First-principles data

Task: estimate the PBEsol result for the (010) surface of Ca2ScOsO6 in P21/c (11.2 Å film) (remark: not the ground state).
Answer: surface formation energy 1.49 J m⁻²

Task: estimate the BLYP result for the IrAsTe (001) surface in #198 (15.4 Å film) (remark: doubtful: it includes the strain energy of another functional's geometry).
Answer: surface formation energy 0.81 J m⁻²

Task: estimate the HSE06 result for the Cd₂HgSSe₂ (112̄0) surface in #156 (4.3 Å film).
Answer: surface formation energy 0.21 J m⁻²

Q: What does r2SCAN give for the (10-11) surface of U2PN2 in P-3m1 (8.7 Å film) (remark: doubtful: it includes the strain energy of another functional's geometry)?
A: The surface formation energy is 1.74 J m⁻².

Task: estimate the HSE06 result for the (11-20) surface of PdNiAuIn2 in P3m1 (4.4 Å film) (remark: doubtful: it includes the strain energy of another functional's geometry).
Answer: surface formation energy 0.90 J m⁻²

Task: estimate the LDA result for the V₈N (100) surface in #136 (17.2 Å film) (remark: doubtful: it includes the strain energy of another functional's geometry).
Answer: surface formation energy 3.12 J m⁻²

Q: What does PBEsol give for the (11-20) surface of TiCuAl in P-6m2 (10.5 Å film)?
A: The surface formation energy is 2.03 J m⁻².

Q: What does PET-MAD-S 1.6 (machine-learned potential) give for the (001) surface of SrGa2Al in Pnma (5.7 Å film)?
A: The surface formation energy is 0.85 J m⁻².